Calculated properties

compound & space group & case & functional & Ti–As nearest-neighbour bond length for charge +1 [Å] & magnitude of the Ti displacement from its lattice site for defect charge +1 [Å] & Ti–As nearest-neighbour bond length for charge -1 [Å] & magnitude of the Ti displacement from its lattice site for defect charge -1 [Å] \\
\hline
ordered In$_{0.25}$Al$_{0.75}$As & #215 & titanium atom occupying an aluminum lattice site, ordered alloy & DD-RSH-CAM & 2.47 & 0.01 & 2.60 & 0.01 \\